DFT results

Compound & System & Functional & Remark & Theoretical ⟨E⟩ − Ev of the minority-spin impurity band in the bandgap [eV] & Theoretical lower edge of the minority-spin impurity band in the gap relative to the VBM [eV] & Theoretical top of the minority-spin in-gap impurity band relative to the VBM [eV] & Occupancy of the minority-spin in-gap impurity band [%] & Ce contribution to the minority-spin impurity band in the band gap [%] & Total projected weight on Ce's neighbors of the in-gap impurity states in the minority spin channel [%] \\
\hline
α-phase Ga2O3 (space group R-3c) with 6.25% of the Ga atoms replaced by Ce (2.6×10²¹ cm⁻³) & periodic neutral impurities, r2SCAN lattice of the undoped host, spin-orbit coupling neglected & TASK on r²SCAN geometries & not checked against measurements; dopant states pin the Fermi level, so the carrier count is an estimate; the valence band edge is ill-defined & 0.25 & 0.04 & 0.37 & 100 & 7 & 49 \\